Computed values

Compound & Symmetry & System & Method & Remark & Result \\
\hline
tetragonal Ti$_2$CN & I4$_1$/amd & neutral Ti vacancy, μ_Ti taken from the elemental phase & r2SCAN meta-GGA & not checked against measurements & energy of formation 5.58 eV \\
aqueous half-reaction [CrCl2(H2O)4]⁺ + e⁻ ⇌ [CrCl2(H2O)3] + H2O & - & - & r2SCAN-D4/SMD//B3LYP-D4 with 12 explicit outer waters & the method's mean absolute error on like measurements is 0.30 V & standard reduction potential vs. SHE -0.77 V \\
rutile-type TiO$_2$ with 1 substitutional Mg on the Ti sublattice and 1 vacancy on the O sublattice per 8-formula-unit cell & - & most stable candidate in the search, -2% biaxially strained (001) layer with Cm symmetry, rutile prototype axes with b ≥ a & r2SCAN+rVV10 & not checked against measurements; the cell is polar, so this may be a frozen ferroelectric's response; undoped rutile TiO2 comes out much too soft; includes local shifts around the defects & ionic dipole moment per unit volume from formal charges 15.5 μC/cm2 \\
porous organosilicate glass (SiCOH) with two methyl groups to three Si (modelled as Si27C18O45H54) & - & reaction Si-O + HCl → Si-Cl + H-O of one molecule with one Si-O bond, at one 1.61 Å bond picked as typical, with the attacked Si bonded to 4 O, and the leaving O to 2 Si at an angle of 149° to the bond, before the molecule comes & r2SCAN+rVV10 & the glass is a bond-switching model & Bader effective charge of the Si being attacked 3.26 e; partial charge (Bader) on the leaving O -1.65 e \\
clean Rh(111) & - & surface Rh atom (bonded to 9 Rh, and to Cl and W of the adsorbate; 0.1 Å above the adsorbate-free surface's top heavy atom; one of 2 alike) beside reacted WCl6 (split into Cl5W (on Rh) and Cl (on Rh)), adsorbed at an areal density of 1.01/nm² & PBEsol ΔSCF on r2SCAN+rVV10 geometries & its lab check passed, but had no case like this; other products may be lower & BE(Rh 3d5/2) relative to the Fermi edge with single-line experimental calibration 307.08 eV; XPS chemical shift of Rh 3d5/2 from the substrate component -0.14 eV \\
gas-phase reaction AlBr3 + H2S → AlBr2(SH) + HBr & - & - & PBE0-D3(BJ)//ωB97M-V & not checked against measurements; the saddle lies below the separated products; the barrier from the reactants' complex may be much higher & ΔH‡ (298 K), one step, relative to separated reactants -2.2 kJ/mol \\
NH$_2$/OH/NH-terminated amorphous Si$_2$N$_2$O (1.7, 3.4 and 3.4 groups/nm², respectively) & - & reaction OH* + aniline → NHPh* + H2O, 1.18 nm² supercell & ωB97M-V//r2SCAN+rVV10 & r2SCAN+rVV10 missed its lab check on barriers; its edge-sharing tetrahedra may be unusually reactive; one patch of a glass that a learned potential made; the slab has a lower form & activation energy from the adsorbed state 1.79 eV; transition-state energy relative to the separated reactants 0.95 eV \\
amorphous InGaZnO_x (In/Ga/Zn molar ratio 3/1/2) & - & In atom (bonded to 5 O; 2.73 Å from the defect) at an O vacancy (charge +2; the missing O was bonded to 3 In; nearest metals In at 2.1 Å, In at 2.2 Å, In at 2.6 Å, In at 2.7 Å and Zn at 3.6 Å) & HSE06 on r2SCAN geometries & such values missed their lab check, which had only other elements; a learned potential made the glass & nuclear quadrupole interaction constant C_Q(¹¹⁵In) 126 MHz \\
hydroxylated α-Al$_2$O$_3$(0001) surface (15.3 bridging OH nm⁻²) & - & reaction O-H* + HfBr4 → O-HfBr3* + HBr (first ligand exchange), 1.37 nm² surface cell & HSE06-D3(BJ)//r2SCAN+rVV10 & r2SCAN+rVV10 missed its lab check on barriers; a lower path may exist & activation barrier relative to the adsorbed state 1.63 eV; transition-state energy relative to the separated reactants -1.52 eV; barrier for the back reaction of the adsorbed products 0.97 eV \\
V_Ir on the Ir/Si-terminated (010) surface of MnP-type IrSi & - & surface reconstruction not considered & PBEsol + transition-state theory with r2SCAN vibrations & the same calculation in r2SCAN missed its lab check on pure metals' adatoms; the perfect crystal would probably distort at 0 K; a lower path may exist; this ideal face wouldn't be stable in equilibrium; the crystal distorts easily, so it may depend on the cell; may not be converged with the cell's size & log₁₀ δD (surface mass transport, cm³/s, 100 °C, along [100], stoichiometric) -36.4; log₁₀ δD (surface mass transport, cm³/s, 300 °C, along [100], stoichiometric) -27.3; log₁₀ δD (surface mass transport, cm³/s, 400 °C, along [100], stoichiometric) -24.8 \\
gas-phase dissociative ionization e⁻ + Y(vinyl)Cl2 → YCl2 + C2H3⁺ + 2 e⁻ & - & - & PBE0-D3(BJ)//ωB97X-D3(BJ) & not checked against measurements & minimum energy thermochemically required for the reaction at 0 K 12.10 eV \\
monoclinic zirconium(IV) oxide & P2$_1$/c & interstitial Zr, charge +1, spin 1/2, about C1 symmetry, nucleus: O with 4 Zr at 2.14 to 2.24 Å, 2.16 Å from the atom with the most spin & PBEsol on HSE06 geometries & - & isotropic ¹⁷O hyperfine constant A$_{iso}$ 1.73 MHz; axial component of the ¹⁷O hyperfine tensor, (A∥ − A$_{iso}$)/2 -3.39 MHz; eQV_zz/h at the ¹⁷O nucleus 1.15 MHz; net unpaired spin inside the atomic Voronoi polyhedron 0.044 electrons \\
V_O with NH added, near the amorphous Al$_2$O$_3$/amorphous InGa$_3$Zn$_2$O$_8$ interface & - & in the amorphous InGa$_3$Zn$_2$O$_8$, 0.3 Å away from interface 1 & HSE06 hybrid DFT & one site in one model; the passivant doesn't stay bonded at the defect; this method missed its lab check & one third of the trace of the 14N hyperfine tensor A, atom with the most spin, charge state +2 20.1 MHz \\
an isolated pair of neutral Ar and Tl atoms & - & lowest electronic state found, relative to the separate atoms & scalar-relativistic PBE0 & not checked against measurements & V(r = 0.3 Å) 8444.2 eV; V(r = 0.35 Å) 5697.7 eV; V(r = 0.4 Å) 3956.3 eV; V(r = 0.45 Å) 2813.3 eV; V(r = 0.5 Å) 2052.3 eV; V(r = 0.6 Å) 1169.7 eV \\
gas-phase dissociative electron attachment e⁻ + SiMe3(vinyl) → SiMe3⁻ + C2H3 & - & - & r2SCAN-D4//ωB97X-D3(BJ) & not checked against measurements & minimum energy thermochemically required for the reaction at 0 K 3.27 eV \\
gas-phase dissociation SeMe(SMe)⁻ → SeMe⁻ + SMe & - & - & ωB97M-V//ωB97X-D3(BJ) & not checked against measurements & E$_{diss}$ at 0 K 1.04 eV \\
parallel H-MoTe$_2$ homobilayer along the lateral displacement pathway from AbA BcB to AbA CaC & - & biaxial strain of +4%, stacking sequence read from the bottom up, capital letters denote anions & rev-vdW-DF2 & not checked against measurements; sensitive to the choice of valence shells & interlayer binding energy E$_b$ 22.48 meV Å⁻²; sliding energy barrier 27.78 meV per unit cell; E$_{barrier}$/A for interlayer sliding 2.390 meV Å⁻²; critical shear stress for interlayer sliding 574 MPa \\
amorphous SiO$_2$ surface with an OH density of 4.1 nm⁻² & - & reaction APTES → C9H22NO3Si* + H* (by N-H scission, opening one of the surface's Si-O bonds; APTES = (3-aminopropyl)triethoxysilane), in-plane cell area 1.45 nm², pressure of the gas 10 Pa & transition-state theory on HSE06-D3(BJ)//r2SCAN+rVV10 & r2SCAN+rVV10 missed its lab check on sticking probabilities; a lower path may exist; one patch of a glass that a learned potential made; the product can fall back, so it assumes a further step that takes 1 s; the slab has a lower form; with estimated vibrations & log₁₀ of the net reaction rate per surface site (s⁻¹) at 150 °C, side reactions ignored -4.7; log₁₀ of the net reaction rate per surface site (s⁻¹) at 250 °C, side reactions ignored -4.8; log₁₀ of the net reaction rate per surface site (s⁻¹) at 350 °C, side reactions ignored -6.8; log₁₀ of the net reaction rate per surface site (s⁻¹) at 450 °C, side reactions ignored -8.3 \\
amorphous InGaZnO_x (In/Ga/Zn molar ratio 4/1/1) & - & In atom (neighbours O at 2.08, 2.11, 2.17, 2.21 and 2.25 Å; nearest metal Zn at 3.15 Å; 2.44 Å from the defect) at an O vacancy (charge +2; the missing O was bonded to 3 In and 1 Zn; nearest metals Zn at 2.1 Å, In at 2.4 Å, In at 2.7 Å, In at 2.8 Å and Ga at 3.2 Å) & LAK ΔSCF on r2SCAN geometries & not checked against measurements; a learned potential made the glass; includes a lasting rearrangement of the glass; without the cell's charged background, about 0.2 eV higher per unit of positive charge & core-electron binding energy shift ΔCEBE of In 3d from the In mean in the defect-free film 0.62 eV \\
H_i defect in amorphous In-Ga oxide, cation ratio In:Ga = 2:1 & - & N = 180 atoms, sample 8, E$_F$ − E$_{CBM}$ = 0, with respect to ½H$_2$ & HSE06 hybrid DFT & a learned potential made the glass; not checked against measurements & E$_f$ at the most stable site (q = +1) -1.32 eV; defect formation energy at the lowest-energy site (q = -1, only the hydride counted for q = -1) 1.21 eV \\
H-terminated Si(001)-(2×1) & - & band of the antisymmetric B-H stretch of BH2 bonded to Ge and Si (one mode per cell) at the reacting site after the step BH3(g) + H* → BH2* + H2(g) (at a surface Ge atom next to Si), cell area 2.4 nm² & rev-vdW-DF2 & not checked against measurements; the product may have lower forms & absolute IR intensity A per cell (E-field perpendicular to the surface) 6.0 km/mol \\
gas-phase dissociative electron attachment e⁻ + BMe3(OH2) → BMe2(OH2)⁻ (as loosely held pieces) + CH3 & - & - & ωB97M-V//ωB97X-D3(BJ) & not checked against measurements & minimum energy thermochemically required for the reaction at 0 K 3.82 eV \\
amorphous InGaZnO4 of low density (4.75 g/cm³) & - & O atom (bonded to 4 In; 3.36 Å from the defect) at interstitial H (charge -1; as H on metal; nearest metals Zn at 1.7 Å, In at 2.2 Å, In at 2.2 Å, Ga at 2.9 Å and In at 3.3 Å) & r2SCAN meta-GGA & such values missed their lab check; a learned potential made the glass; usually not the lowest form at this charge; includes a lasting rearrangement of the glass & ¹⁷O QCC (C_Q) 3.74 MHz; η$_Q$ 0.40 \\
amorphous Ga$_2$O$_3$ & - & Ga atom (bonded to 4 O at 1.81 to 1.85 Å), sample 2, generated by quenching, no defect introduced & LAK on r2SCAN geometries & such values missed their lab check; a learned potential made the glass & nuclear quadrupole coupling constant C_Q of ⁷¹Ga 17.8 MHz \\
monoclinic HfZrO$_4$ (hafnium zirconate) & Pc & Cu atom occupying a Hf lattice site, total spin moment of 1 μB in the -2 charge state and 0 μB in the -3 charge state & HISS & the host also self-traps holes; such values missed their lab check & vertical luminescence energy for valence-band hole capture, initial defect charge -3 3.38 eV; vertical photoionisation energy for hole release from charge state -2 5.76 eV \\
a single Cu adatom on Cu(111) with Pt in a quarter of its top layer & - & - & r2SCAN+rVV10 & this method missed its lab check on metal adatoms; the added element's arrangement is assumed & E$_{ad}$, free-atom reference (negative for exothermic adsorption) -3.121 eV \\
α-trisilicon tetranitride & P31c & Hf atom occupying a Si lattice site, 6c Wyckoff site, 4 N neighbors, mean distance 1.74 Å & r2SCAN with HSE06 band edges & spin-orbit coupling matters here, and is left out; less sure for a partly filled d or f shell; the carriers may be the host's own; a charge may not be stable; the host's gap may be too narrow & ε(-1/-2) − E$_v$ 5.65 eV; E$_c$ − ε(-1/-2) 0.48 eV \\
a regular Si-N bond near the interface of nitrided SiO2 on 4H-SiC(11-20) & - & 0.8 Å into the 4H-SiC from interface 1, total charge 0, reaction: among the atoms of Si-N + HF, a step that breaks F-H and forms Si-F and N-H & HSE06 hybrid DFT & one path at one site in one model; a more direct path may be much lower; not checked against measurements & E$_{TS}$ − E$_{IS}$ 1.57 eV; reverse reaction barrier 1.08 eV \\
O-site F dopant in amorphous InGaZnO (In/Ga/Zn = 1/2/1) & - & total charge +1, fluoride configuration, first shell of F: Zn/In/In at 2.11/2.22/2.30 Å & r2SCAN meta-GGA & a learned potential made the glass & highest local vibrational mode frequency of the defect (harmonic, frozen host) 343 cm⁻¹; net Bader charge of that fluorine atom -0.81 e \\
elementary step Al(CH$_2$CHCH$_2$)Cl* → AlCl* + CH$_2$CHCH$_2$* on RhAl(110) with mixed Al/Rh termination & - & - & optB88-vdW//rev-vdW-DF2 & this method puts whole depositions too far uphill & reaction energy with each species adsorbed separately -0.27 eV \\
gaseous Al2C12H38N4 in the saturated vapor over solid Al(tmeda)H3 & - & infinite chains, sp. gr. P21/c, primitive cell containing 4 f.u. & PBE0-D4//rev-vdW-DF2 & the same calculation in rev-vdW-DF2 missed its lab check on differences between like compounds; melting and decomposition are ignored; this method overstates metal-organics' vapor pressures, on average over tenfold & vapour-phase mole fraction at the temperature where the vapour pressure reaches 1 Torr 4.8e-05 \\
SiGe:P (F-43m, N_P = 3.7×10²⁰ cm⁻³, 1.56% of Ge sites) & - & ordered alloy phase, periodic dopants in the neutral charge state, undoped r2SCAN lattice vectors, spin-orbit effects omitted & LAK on r2SCAN geometries & not checked against measurements & v$_{doped}$/v$_{undoped}$ (band velocity at the Fermi surface, supercell folding corrected) 0.96; unfolded spectral weight at the Fermi level 88 %; P-projected weight of the band at E$_F$ 4.7 %; replaced-atom character of the undoped band at the Fermi surface 0.8 % \\